{"compound": "ZrWTe8", "space_group": "P422", "system": "(001) plane strained biaxially by +2.4%", "method": "DFT (PBEsol)", "perpendicular strain ε⊥ along the (001) normal [%]": -0.863}
{"compound": "Ni2AgSn", "space_group": "Fm-3m", "method": "optB88-vdW", "ΔHf [eV/atom]": 0.0}
{"compound": "ordered FeGe0.25Si0.75", "space_group": "R3", "system": "(0001) plane strained biaxially by +3%", "method": "DFT (PBE)", "E_strain [meV/atom]": 25.42, "average in-plane stress (tensile positive) [GPa]": 11.11}
{"compound": "Hf3S5Te", "system": "sheet", "method": "DFT (PBE)", "remark": "doubtful", "ionization potential (IP) [eV]": 5.1}
{"compound": "Hf3S4Se2", "system": "2D sheet", "method": "DFT (PBEsol)", "remark": "doubtful", "electron band mass [m₀]": 0.40}
{"compound": "ordered Al0.5Ga0.5As", "space_group": "Pm", "method": "GFN1-xTB (tight binding)", "cell volume per atom [Å3/atom]": 23}
{"compound": "FeMn", "space_group": "P4/mmm", "method": "DFT (PBEsol)", "remark": "doubtful: a missing or small moment may come from starting with too little spin, or none", "cell volume per atom [Å3/atom]": 10}
{"compound": "BaSrRu2O6", "space_group": "Pmma", "system": "Pmma order with 33% unlike pairs", "method": "DFT (PBEsol)", "density of states within about 0.4 eV of the Fermi energy [states/eV per atom]": 0.562, "near-EF spin polarization [%]": -9.87, "maximum spin magnetic moment on a single atom [μ_B]": 0.854, "ΔE relative to the Imm2 configuration [meV/atom]": -3.988}